Simulation summary

Task: estimate the detailed balance with unit sticking on rev-vdW-DF2 result for SiH2F2 on Ni/Si-terminated NiSi(111) (remark: this method missed its lab check on binding energies).
Answer: desorption rate constant at 200 °C, log10(k/s⁻¹) 12.7, desorption rate constant at 300 °C, log10(k/s⁻¹) 13.0 and desorption rate constant at 400 °C, log10(k/s⁻¹) 13.2

Q: What does PBEsol ΔSCF on r2SCAN+rVV10 geometries give for a C atom (in C2H5; bonded to 2 H and C, and to 2 Ru of the surface) of reacted ZnEt2 (split into C2H5Zn (on Ru) and C2H5 (on Ru)) on bare RuAl(110) surface (1.00 nm⁻² coverage) (remark: its lab check passed, but had no case like this; other products may be lower)?
A: The C 1s core-level binding energy relative to EF (calibrated against one experimental peak) is 284.80 eV.

Q: What does r2SCAN ΔSCF give for a Ga atom (neighbours O at 1.82, 1.82, 1.84 and 1.88 Å; nearest metal Zn at 3.15 Å) in amorphous In-Ga-Zn oxide (In:Ga:Zn = 5:1:6) (defect-free, quenched sample 4) (remark: not checked against measurements; a learned potential made the glass)?
A: The Ga 2p core-level shift (CLS) from the mean Ga binding energy in the pristine film is 0.05 eV.

Q: What does r2SCAN+rVV10//rev-vdW-DF2 give for the reaction CO* → C* + O* on Si-terminated MnP-type RhSi(011) (axes b < a < c) (remark: not checked against measurements)?
A: The reaction energy relative to isolated adsorbed species, without coadsorbate interactions is 1.52 eV.

Task: estimate the HSE06 (relaxed in HSE06) result for an O vacancy in amorphous In-Ga-Zn oxide (In:Ga:Zn = 3:2:1) (174-atom sample no. 7) (remark: a learned potential made the glass; not checked against measurements).
Answer: Em (long-range, from the deepest site), q = +2 1.14 eV

Q: What does PBE0-D3(BJ)/SMD//B3LYP-D4 with 12 explicit outer waters give for the aqueous half-reaction [Fe(C6H4O2)(H2O)4]⁺ + e⁻ ⇌ [Fe(C6H4O2)(H2O)4] (ligand, in any protonation state: catecholate) (remark: the method's mean absolute error on like measurements is 0.19 V; a ligand is largely a radical, so the oxidation state is only formal)?
A: The standard electrode potential relative to the standard hydrogen electrode (SHE) is 0.35 V.

Q: What does PBEsol give for a rutile TiO2 supercell (8 formula units) containing 1 oxygen vacancy and 2 Y substituting for Ti (most stable of the arrangements considered, (110) epilayer, +2% equibiaxial strain, symmetry Imm2, ideal rutile lattice directions (a ≤ b), one domain at 0 K, strain held constant) (remark: the same calculation in r2SCAN+rVV10 missed its lab check; for one orientation of the dopants; undoped rutile TiO2 comes out much too soft)?
A: The out-of-plane dielectric constant between fields of ±1 MV/cm is 14.3, the change in out-of-plane polarization from 0 to 1 MV/cm, for the stiffer sign of the field is 1.18 μC/cm² and the stored energy density at an out-of-plane field of 1 MV/cm in the stiffer direction is 0.58 J/cm³.

Task: estimate the HSE06 ΔSCF on r2SCAN geometries result for palladium incorporated on the tin sublattice (Pd_Sn) in rutile stannic oxide (charge 0, atom: Sn with 6 O at 2.05 to 2.07 Å, 3.2 Å from the defect) (remark: such values missed their lab check, which had only other elements).
Answer: Sn 3d BE shift vs. pristine crystal -0.08 eV

Task: estimate the r2SCAN+rVV10//rev-vdW-DF2 result for niobium tetrachloride (C2/m) (remark: not checked against measurements).
Answer: formation energy from the elements -1.62 eV atom⁻¹
When NbCl4 (C2/m) is measured, the formation enthalpy is -694.5 kJ/mol (298 K).

Q: What does DD-PBE0 give for F interstitial in 5:1:3 (In:Ga:Zn) amorphous In-Ga-Zn oxide (fluoride site in the -1 state, F bound to 3 In (2.16, 2.16, 2.40 Å), EF at the CB edge, vs. ½F2) (remark: a learned potential made the glass; not checked against measurements; one site in one model; includes a lasting rearrangement of the glass)?
A: The defect formation energy, q = -1 is -2.92 eV.

Task: estimate the RPBE result for a near-interfacial In DB backed by one O and two As in the Al2O3/InAs(001) heterostructure (In-terminated substrate) (0.7 Å into the InAs from interface 2, the lower cation-terminated (001) face of InAs against Al2O3, total charge 0, reaction: In• + H2 → In-H + H) (remark: one path at one site in one model; the released atom ends up bonded, not free; not checked against measurements).
Answer: backward barrier 0.08 eV

Task: estimate the r2SCAN+rVV10//rev-vdW-DF2 result for the reaction Ti(N(CH3)2)2* → Ti(CH3NCH2)(N(CH3)2)* + H* on Si-terminated C49-TiSi2(021) (axes a < c < b) (remark: this method puts whole depositions too far uphill).
Answer: reaction energy relative to isolated adsorbed species, without coadsorbate interactions -0.10 eV

Q: What does transition-state theory on r2SCAN+rVV10 give for the reaction NMe3 → C3H9N* (in which the surface's N-Si bond parts; NMe3 = trimethylamine) on a-Si3N4 with an areal density of 4.3 per nm² for NH2 and 4.3 per nm² for NH (1.16 nm² surface unit cell, gas-phase pressure of 10 Pa) (remark: this method missed its lab check on sticking probabilities; its edge-sharing tetrahedra may be unusually reactive; one patch of a glass that a learned potential made; the slab has a lower form)?
A: The Arrhenius activation energy at 250 °C, relative to the adsorbed state is 1.27 eV, the log10(ν / s⁻¹) of the reaction out of the adsorbed state at 250 °C is 11.2, the log k (base 10, k in s⁻¹) for the surface reaction from the adsorbed state at 250 °C is -1.0 and the log10 of the forward turnover frequency in s⁻¹ at 250 °C, neglecting the reverse reaction is -8.0.

Task: estimate the r2SCAN+rVV10//rev-vdW-DF2 result for N(CH3)3 on Ir(111) (remark: the same calculation in rev-vdW-DF2 missed its lab check on binding energies).
Answer: G_ads (harmonic), 10 Pa, 200 °C -0.37 eV, G_ads (harmonic), 10 Pa, 300 °C -0.11 eV and G_ads (harmonic), 10 Pa, 400 °C 0.15 eV

Task: estimate the RPBE//rev-vdW-DF2 result for Al(CH3)2F* → Al(CH3)2* + F* on Al/Co-terminated CoAl(110) (remark: this method puts whole depositions too far uphill).
Answer: reaction energy relative to isolated adsorbed species, without coadsorbate interactions 0.47 eV

Task: estimate the DD-RSH-CAM result for a tantalum interstitial defect (Ta_i) in tellurantimony (antimony tritelluride) (remark: this charge state isn't settled).
Answer: d_min(Ta–Te), q = +3 2.66 Å, d_min(Ta–Te), q = +2 2.73 Å and d_min(Ta–Sb), q = 0 2.71 Å

Task: estimate the ωB97M-V//ωB97X-D3(BJ) result for the gas-phase EI fragmentation pathway RuCl2(CO) + e⁻ → [RuCl2]⁺ + CO + 2e⁻ (remark: not checked against measurements).
Answer: 0 K thermochemical limit for the reaction 10.91 eV

Q: What does ωB97M-V//ωB97X-D3(BJ) give for the gas-phase dissociative electron attachment e⁻ + HfCl2(NH2) → HfCl(NH2)⁻ + Cl (remark: not checked against measurements)?
A: The 0 K thermochemical limit for the reaction is 4.49 eV.

Task: estimate the ωB97X-D3(BJ) result for the transition state of the gas-phase ligand exchange Ir(acac)(CO)2 + Al(CH3)2Cl → IrCl(CO)2 + Al(acac)(CH3)2 (singlet path, step 1 of 2; acac: acetylacetonate).
Answer: Al-O internuclear distance for the bond formed in going from reactants to products 1.87 Å and Mayer bond order (MBO) of the Al–O bond created during the reaction 0.56

Q: What does optB88-vdW//rev-vdW-DF2 give for cyclo[CH(SiH2)CHCHCHCH](ads) → C5H5(ads) + SiH2(ads) over Si-terminated NbSi2 (10-12) (remark: the same calculation in rev-vdW-DF2 missed its lab check)?
A: The forward activation barrier from the adsorbed reactant is 0.91 eV.

Task: estimate the HSE06 result for interstitial O in a stack of amorphous HfO2 and amorphous SiO2 between TiN(001) electrodes with 1.7 more O per nm² (2.0 Å from the electrode's outer plane at interface 1 (with the amorphous HfO2), 8.6×10¹³ per cm²) (remark: one site in one model; the defect moves or rebonds away from this site).
Answer: change in the electrode's Bader electron count caused by the defect -1.01 and qB(O), the net Bader charge -1.36 e

Q: What does ωB97X-D3(BJ) give for the gas-phase abstraction pathway from SiHCl3 + Cl to SiCl3 + HCl?
A: The distance between the newly bonded Cl and H atoms in the second product is 1.28 Å, the Mayer bond order between the newly bonded Cl and H atoms in the second product is 0.99 and the Hirshfeld (stockholder) charge on the second product's Cl atom is -0.13 e.

Q: What does a collision-limit estimate on r2SCAN-D4//PBE0-D3(BJ) give for the gas-phase reaction LaCp2(SH) → LaCp2 + SH (remark: not checked against measurements)?
A: The upper-limit estimate of log10(k∞ / s⁻¹) at T = 200 °C is -26.1, the upper-limit estimate of log10(k∞ / s⁻¹) at T = 300 °C is -18.7 and the upper-limit estimate of log10(k∞ / s⁻¹) at T = 400 °C is -13.5.

Task: estimate the LAK on r2SCAN geometries result for a Ga atom (neighbours O at 1.82, 1.83 and 1.85 Å; H at 1.63 Å; nearest metal Zn at 2.70 Å; 1.63 Å from the defect) at an O vacancy holding two H (charge +2; as one H on metal and a hydroxyl; the missing O was bonded to 1 In, 1 Ga and 1 Zn; nearest metals Zn at 1.9 Å, Ga at 2.0 Å, In at 2.5 Å, Ga at 2.7 Å and Ga at 3.1 Å) in amorphous InGaZnO4 (remark: such values missed their lab check; a learned potential made the glass).
Answer: ⁷¹Ga quadrupolar coupling constant C_Q -12.9 MHz and EFG asymmetry parameter η 0.36

Task: estimate the r2SCAN result for a substitutional tellurium atom (Te_Si) in diamond cubic silicon (charge state +2) (remark: such values missed their lab check; one k-point can split like atoms by about 0.3 eV; the frozen core may make Si's shifts 10 to 20% too large).
Answer: initial-state Si 2p core-level binding-energy shift relative to the perfect crystal, averaged over 4 atoms 2.6 Å from the defect center 1.33 eV and initial-state Si 2p core-level binding-energy shift relative to the perfect crystal, averaged over 12 atoms 3.9 Å from the defect center 0.63 eV

Task: estimate the r2SCAN-D4//ωB97X-D3(BJ) result for the gas-phase dissociation Nb(NtBu)Br3 → Nb(NtBu)Br2 + Br (remark: not checked against measurements).
Answer: bond cleavage energy at 0 K 4.03 eV

Q: What does ωB97M-V//ωB97X-D3(BJ) give for the gas-phase dissociation SiEtCl2⁻ → SiCl2 + C2H5⁻ (remark: not checked against measurements)?
A: The dissociation energy (T = 0 K) is 4.29 eV.

Q: What does rev-vdW-DF2 give for the reaction MoO(OH)Cl2* + H* → MoOCl2* + H2O* on Mo(111) (remark: the saddle is only one stage's, and another may be higher; DFT didn't follow the whole path)?
A: The Mo-O bond length in the transition state (breaking bond) is 2.16 Å, the O-H bond length in the transition state (forming bond) is 1.39 Å, the magnitude of the imaginary vibrational wavenumber at the saddle point, slab kept rigid is 1235 cm-1, the Bader charge on the adsorbate in the transition state (net) is -1.73 e and the ΔZPE‡ (forward) is -0.07 eV.

Q: What does optB88-vdW//rev-vdW-DF2 give for CHCC* → CH* + C2* on Si-terminated CoSi2(111) with 16.1 preadsorbed Si atoms/nm² (supercell area of 1.12 nm²) (remark: the same calculation in rev-vdW-DF2 missed its lab check on clean surfaces' barriers; the barrier may be too high, as the path starts above the reactants' lowest state; the surface itself rearranges)?
A: The forward activation barrier from the adsorbed reactant is 2.54 eV and the coverage-induced shift of the transition-state energy from its clean-surface value, both relative to the gas phase is 1.85 eV.

Q: What does RPBE give for HCl on clean Ta(110) (0.81 intact molecules per nm²) (remark: the same calculation in r2SCAN+rVV10 missed its lab check; at best metastable, as a reacted form is lower in r2SCAN+rVV10)?
A: The adsorption energy (negative if bound) is -0.05 eV.

Q: What does B2GP-PLYP-D3(BJ)//ωB97X-D3(BJ) give for the gas-phase dissociative ionization e⁻ + ZrCpCl → ZrCp + Cl⁺ + 2 e⁻ (remark: not checked against measurements; a ground state's spin is unsure)?
A: The 0 K thermochemical limit for the reaction is 18.63 eV.

Q: What does r2SCAN+rVV10//rev-vdW-DF2 give for solid Ga(C10H18NO2)2Cl (C10H18NO2 has SMILES CCOCCCN=C(C)C=C(C)[O-]) (molecular crystal, SG P21/c, 4 f.u./primitive cell) (remark: the same calculation in rev-vdW-DF2 missed its lab check on differences between like compounds)?
A: The electronic sublimation energy (no vibrational corrections) is 188.4 kJ mol⁻¹ and the molar enthalpy of sublimation at T = 298 K, taken as the electronic sublimation energy minus 2RT is 183.5 kJ mol⁻¹.